Calculated properties

Within PBE+D3(BJ), As_S (next to 3 Zr) in ZrTiS4 [#164] (substitution level 1/16) (remark: doubtful) is found to have a cell spin magnetic moment of 0.347 Bohr magnetons and a largest local spin magnetic moment μ_spin of 0.067 Bohr magnetons.
Neutral Ni_Sn (10-fold site) in Zr2PtNiSn2 [#160] (24 atoms per supercell) was studied in DFT-PBEsol (remark: doubtful), where its cell spin magnetic moment equals 0.150 Bohr magnetons and its largest local spin magnetic moment μ_spin equals 0.028 Bohr magnetons.
Neutral V_Al (site 1 of 2) in Al2AsSb [#21] (24 atoms per supercell) was studied in DFT-PBEsol (remark: doubtful), where its cell spin magnetic moment equals 0.006 Bohr magnetons and its largest local spin magnetic moment μ_spin equals 0.000 Bohr magnetons.
Neutral H_i in TiSi3O8 [#12] (36 atoms per supercell) was studied in DFT-PBE, where its cell spin magnetic moment equals 1 Bohr magnetons and its largest local spin magnetic moment μ_spin equals 0.346 Bohr magnetons.
Within PBE+D3(BJ), neutral V_W (site 3 of 3) in W3MoSe8 [#25] (24 atoms per supercell) (remark: doubtful) is found to have a cell spin magnetic moment of 0.288 Bohr magnetons and a largest local spin magnetic moment μ_spin of 0.046 Bohr magnetons.
Within hybrid DFT (HSE06), Sb_Ti in KLaTi2O6 [#123] (25% Sb substitution) (remark: doubtful) is found to have a cell spin magnetic moment of 0.500 Bohr magnetons and a largest local spin magnetic moment μ_spin of 0.323 Bohr magnetons.
Si_Tl in TlBS3 [#14] (12.5% Si substitution) was studied in WC, where its cell spin magnetic moment equals 1 Bohr magnetons and its largest local spin magnetic moment μ_spin equals 0.159 Bohr magnetons.
Neutral V_N (site 3 of 3) in Al5GaN6 [#157] (36 atoms per supercell) was studied in DFT (LDA), where its cell spin magnetic moment equals 1 Bohr magnetons and its largest local spin magnetic moment μ_spin equals 0.068 Bohr magnetons.